DFT results

Mg on Si's site next to a vacancy of C in 4H-SiC (P63mc) (4H polytype, charge +1, spin 1/2, on the hexagonal site of Si and the quasi-cubic site of C, about C1 symmetry) was studied in r2SCAN on HSE06 geometries, where its total net spin on carbon atoms equals 0.91 electrons, its total net spin on magnesium atoms equals 0.05 electrons and its total net spin on silicon atoms equals 0.04 electrons.